Simulation summary

Formula & Functional & Remark & Binding energy of the free neutral atom to the sheet (positive if bound) [eV] \\
\hline
free-standing 2H-MoSe₂ monolayer with an adsorbed I atom & rev-vdW-DF2 & not checked against measurements & 0.76 \\
an adatom of Cr on free-standing monolayer 1T-PtSe2 & HSE06 hybrid DFT & the same atoms are lower as another defect; not checked against measurements & 1.42 \\
F adatom on freestanding 1L-WSe₂ (2H, biaxial strain ε = +4%) & HSE06 hybrid DFT & not checked against measurements & 1.24 \\
Ni adatom on freestanding 1L-MoS₂ (2H, biaxial strain ε = +2%) & HSE06 hybrid DFT & not checked against measurements & 1.96 \\